Calculated properties

Task: estimate the GGA-PBE result for a neutral missing O atom (v_O) (site 4 of 4) in Ba3TaTi2O9 (space group No. 123) (vs. pure elements, 30 atoms/cell).
Answer: E_f 5.82 eV